| crystal | system | theory | remark | Hf 4f7/2 CLS relative to the substrate component [eV] |
|---|---|---|---|---|
| hydroxylated monoclinic HfO2(001), with 7.6 bridging OH per nm² | surface Hf atom (bonded to 6 O, and to Cl of the adsorbate; 1.2 Å below the adsorbate-free surface's top heavy atom) beside the adsorbed product of the step O-H* + Si2Cl6 → O-Si(SiCl3)Cl2* + HCl (SiCl3 = trichlorosilyl), coverage 0.95 per nm² | PBEsol ΔSCF on r2SCAN+rVV10 geometries | its lab check passed, but had no case like this; the product may have lower forms; less sure for a transition metal in a compound | 0.35 |